[r²SCAN] MnBi2Se4 (manganese bismuth selenide) (space group I41/amd, #141), neutral Se-on-Bi antisite defect, 28-atom cell: largest local spin magnetic moment μ_spin = 4.283 Bohr magnetons
[HISS] Rb2NiBr5 (space group I4mm): largest local spin magnetic moment μ_spin = 1.276 Bohr magnetons
[HSE06] Ba3Ti4O9 (barium titanium oxide) (space group R-3m, #166): largest local spin magnetic moment μ_spin = 0.756 Bohr magnetons
[r2SCAN+D3(BJ)] VNbO4 (vanadium niobium oxide) (space group Pmma, #51): largest local spin magnetic moment μ_spin = 1.392 Bohr magnetons
[PBEsol] Hf2TiGeO8 (space group P2), neutral Hf vacancy (site 2 of 2), 36-atom cell (remark: doubtful): largest local spin magnetic moment μ_spin = 0.911 Bohr magnetons
[r2SCAN+rVV10] (100)-oriented intermetallic WCoPt2 surface (space group I4/mmm, #139), 5.7 Å film: largest local spin magnetic moment μ_spin = 2.026 Bohr magnetons
[rSCAN] CsMnBiCl6 (cesium manganese bismuth chloride) (space group P312, #149): largest local spin magnetic moment μ_spin = 4.525 Bohr magnetons
[r²SCAN] Y2MnZrS6 (space group R3): largest local spin magnetic moment μ_spin = 4.409 Bohr magnetons
[MS0] Zr3GeO8 (space group I-42m, #121), substitutional Re on the Ge site, 1 in 4 (remark: doubtful: differences from other cells or methods may come from unequal k-meshes, smearings or other settings): largest local spin magnetic moment μ_spin = 0.781 Bohr magnetons
[MGGAC] La2FeMoCu2Al10 (space group C2, #5) (remark: doubtful): largest local spin magnetic moment μ_spin = 1.928 Bohr magnetons
[PBEsol+SOC] Rb2LiCrBr6 (rubidium lithium chromium bromide) (space group P-3m1, #164), (10-10) surface plane, 6.3 Å film: largest local spin magnetic moment μ_spin = 2.917 Bohr magnetons, maximum absolute site-resolved orbital moment m_orb = 0.021 Bohr magnetons
[B1WC] Na3Ba3SbBi2 (space group P31m, #157), neutral Bi interstitial, 27-atom cell: largest local spin magnetic moment μ_spin = 0.156 Bohr magnetons
[HSE12] CsCaMnCl6 (cesium calcium manganese chloride) (space group C2, #5): largest local spin magnetic moment μ_spin = 3.891 Bohr magnetons
[N12] PbCo2F6 (space group P-31m): largest local spin magnetic moment μ_spin = 2.639 Bohr magnetons
[r²SCAN] H4FeO2Br2 (space group C2/m, #12): largest local spin magnetic moment μ_spin = 3.493 Bohr magnetons
[HSE06] CaMnCl4 (calcium manganese chloride) (space group P2/m, #10): largest local spin magnetic moment μ_spin = 4.583 Bohr magnetons
[HSE06] NaTl2CrCl6 (sodium thallium chromium chloride) (space group P-3m1, #164), (10-10) surface plane, 17.9 Å film: largest local spin magnetic moment μ_spin = 2.878 Bohr magnetons
[HSE06] intermetallic Fe4CoPd2Ni (space group P4/mmm, #123): largest local spin magnetic moment μ_spin = 3.317 Bohr magnetons
[rev-vdW-DF2+U] zircon-type HoVO4: largest local spin magnetic moment μ_spin = 3.898 Bohr magnetons
[r²SCAN] ZrTiO4 (zirconium titanium oxide) (space group I41md, #109), neutral Zr vacancy, 36-atom cell (remark: doubtful): largest local spin magnetic moment μ_spin = 0.948 Bohr magnetons
[TASK] HfVO4 (hafnium vanadium oxide) (space group C2/m, #12), (100) surface plane, 18.1 Å film: largest local spin magnetic moment μ_spin = 1.119 Bohr magnetons
[PBEsol] (001)-oriented wolframite-type NiMoO4 surface (space group P2/c, #13), 7.3 Å film (remark: not the ground state): largest local spin magnetic moment μ_spin = 1.470 Bohr magnetons
[PBEsol] GdCrO3 (gadolinium chromium oxide) (space group Pnma, #62) (remark: not the ground state): largest local spin magnetic moment μ_spin = 6.877 Bohr magnetons
[r2SCAN+rVV10] orthorhombic CuGeO3 (space group Pmma, #51) (remark: not the ground state): largest local spin magnetic moment μ_spin = 0.715 Bohr magnetons